DFT results

Formula  Space group  Case  Theory  Remark  Result
MgCdSnGeO₆  R3  -3% biaxial strain in the (0001) plane  vdW-DF-cx  -  cell volume per atom 11 Å^3/atom
InCuSn₂  Pmma  on the lattice of AuCuSn2  PBE  -  density of states N(E) averaged over approximately E_F ± 0.2 eV 0.394 states/eV per atom
BaSrHf₂O₆  P4/mmm  +2% biaxial strain in the (001) plane, other dimensions held  PBE  -  mean in-plane normal stress in the tension-positive convention 7.162 GPa
MnZnS₂  P3̄m1  -  optB88-vdW  not the ground state  lowest zone-center optical phonon frequency (negative if imaginary) 86.60 cm⁻¹